First-principles data

PbTi3O7 [P21/m], point defect Ag_{Pb}, 1 in 4 by PBEsol0 (remark: doubtful) => calculated widest gap in the density of states around EF 1.726 eV
PtGeTe [Pca21], (100) surface, 12.5 Å film by MACE-MPA-0 (machine-learned potential) => surface energy 0.59 J/m^2
Tl2HfCl4Br2 [C2/m] by PET-OMat-S (machine-learned potential) => incompressibility 6 GPa
ordered Cd0.5Hg0.5S [P3m1], point defect I_{S} (next to 4 Cd), 1 in 16 by r2SCAN+D3(BJ)-ATM => calculated widest gap in the density of states around EF 0.397 eV, calculated energy gap between occupied and unoccupied states 0.000 eV
CoNiZn2 [Fm-3m] by PET-OMat-S (machine-learned potential) => ΔEf -0.12 eV per atom
K2Li2ThS4(010) surface [C2/m], 4.1 Å film by r2SCAN+SOC (remark: doubtful: it includes the strain energy of another functional's geometry) => surface energy 0.49 J/m^2
Ti5Te4 [I4/m], neutral Ti vacancy (12-fold site), 27-atom cell, Ti-rich by r2SCAN meta-GGA => formation energy E_f 1.55 eV
Ti5Ta5Si6 [Amm2], point defect Ti_{Ta}^0 (next to 5 Si, 6 Ta and 4 Ti), 32-atom cell, from the pure elements by r2SCAN+SOC => formation energy E_f -0.23 eV
Sc2Ge2Te5 [R3m], point defect Sb_{Te} (site 4 of 5), 1 in 20 by rVV10 => DOS near EF (about ±0.4 eV) 0.233 states/eV per atom
CrNiMo2B2 [Pnc2] by HSE06 hybrid DFT (remark: doubtful: it includes the strain energy of another functional's geometry) => mixing enthalpy with respect to P4/nbm CrMoB and P4/nbm NiMoB 27.67 meV atom⁻¹
K2ZnTe2 [C2/c], neutral Zn vacancy, 30-atom cell by DFT (PBEsol) (remark: doubtful: the moment doesn't fit the electron count, so bands are partly filled on this k-mesh) => total spin moment ms of the cell 1.777 μB, highest spin moment of any atom 0.231 μB
RhZnSn(110) surface [F-43m], 8.6 Å film by HISS => DOS near EF (about ±0.2 eV) 0.400 states/eV per atom